At the DD-PBE0 on HSE06 geometries level, the hydrogen–phosphorus complex (H_i–P_N) in α-gallium nitride (charge 0, spin 1/2, about Cs symmetry, nucleus: Ga with 3 N at 1.93 to 1.94 Å and 1 P at 2.27 Å, 3.95 Å from the atom with the most spin) (remark: this charge is never the stable one) shows a ⁶⁹Ga quadrupole coupling constant of 12.5 MHz and a N↑ − N↓ in the atom's Voronoi cell of 0.129 electrons.